First-principles data

Bi3SbSTe5 (space group #8), neutral Te vacancy (site 5 of 5), 30-atom cell by HSE06+D3(BJ) → calculated largest gap near E_F 0.594 eV, calculated occupied-unoccupied gap 0.594 eV
iron nickel arsenide Fe2Ni9As (space group #123) by PBEsol → lattice parameter along the a axis 3.504 Å, c lattice constant 10.54 Å
Ba-Sr-Pd-Al compound BaSrPdAl (space group #160) by r²SCAN+SOC → electronic DOS in a window of about ±0.4 eV centered on the Fermi energy 0.865 states/eV per atom
Ni-Ag compound NiAg8 (space group #139) by r2SCAN → lattice parameter along the a axis 8.612 Å, c lattice constant 4.000 Å, crystallographic density D_x 10.32 g/cm³, avg. NN distance r_NN 2.808 Å, min. internuclear distance 2.787 Å